[PBEsol] (110) BiScSe surface [P4/nmm], 8.1 Å film: γ_surf = 0.51 J/m2
[r2SCAN] (100) Rh7Nb3 surface [C2/m], 6.9 Å film: γ_surf = 2.48 J/m2
[PET-OMAD-S (machine-learned potential)] Ti4CP2N [P-3m1], (11-20) surface, 7.8 Å film: γ_surf = 2.47 J/m2
[BEEF-vdW] (001) Co8Ir surface [I4/mmm], 7.0 Å film (remark: doubtful: it includes the strain energy of another functional's geometry): γ_surf = 2.48 J/m2
[MS-PBEl] (110) zircon-type VYbO4 surface, 9.9 Å film (remark: doubtful: it includes the strain energy of another functional's geometry): γ_surf = 0.68 J/m2
[rigid-ion Morse (force field)] (001) ZnGeO3 surface [Pnma], 10.0 Å film: γ_surf = 1.91 J/m2
[r2SCAN] (11-20) IrNaRb2Cl6 surface [P-3m1], 14.0 Å film: γ_surf = 0.18 J/m2
[HSE06] (010) CaBa2F6 surface [Immm], 8.9 Å film: γ_surf = 1.25 J/m2